Computed values

1. Cs3NdTm2Se6 in C2/m: r2SCAN+rVV10 average net Bader charge per Cs atom 0.77 e, average net Bader charge per Nd atom 1.89 e, average net Bader charge per Tm atom 1.92 e, average net Bader charge per Se atom -1.34 e
2. La2PtSn2 in C2/m: r2SCAN ρλ product along the least favorable axis 44.4 ×10⁻¹⁶ Ω m²
3. K2MgZrMo4O16 in C2/m: r2SCAN electron effective mass along b 0.65 m₀, m_e* at 17° from the (100) plane normal 18 m₀, conduction-band effective mass at 17° from the c axis 44 m₀
4. TaGa3 in Imm2: r2SCAN DOS(E_F) (with SOC) 0.41 per eV per atom
5. tetragonal Mo4Sc in I4/m: r2SCAN ρλ product along the least favorable axis 9.81 ×10⁻¹⁶ Ω m²
6. rhombohedral RhNi2Sr in R3m: r2SCAN average net Bader charge per Sr atom 1.37 e, average net Bader charge per Ni atom -0.28 e, average net Bader charge per Rh atom -0.82 e
7. hexagonal SnYb2 in P63/mmc: HSE06 computed band gap 0.00 eV
8. orthorhombic C4H4N6S4Zn in P212121: r2SCAN+rVV10 shortest N–H bond length 1.01 Å, shortest C–N bond length 1.30 Å, shortest C–S bond length 1.73 Å, shortest Zn–N bond length 2.00 Å